Simulation summary

## La3CuAl3Si2 (P-62m, No. 189)
HSE06 results
V/N: 22 Å³/atom

## Tl2HgSiSe4 (I-42m, No. 121)
r2SCAN results
calculated E_gap: 1.2 eV

## SnCd4Se4Te (R3m, No. 160)
HSE06 results
remark: doubtful: it includes the strain energy of another functional's geometry
E_f: -0.5 eV/atom

## Mg3Hg2ZnS6 (P3m1), on the lattice of Cd3Hg2ZnS6
PBEsol results
lowest ω_opt(Γ) (< 0 if imaginary): 24.62 cm^-1

## RbGaCl3 (C2/m, No. 12)
r2SCAN results
E_f: -1.7 eV/atom

## InAl2GaBAs5 (Cm)
r2SCAN results
V/N: 22 Å³/atom

## In6LuScO2 (Fm-3m, No. 225)
r2SCAN results
V/N: 21 Å³/atom

## CsCuC2 (P4/mmm, No. 123)
rev-vdW-DF2 results
electron effective mass m*: 0.45 m_e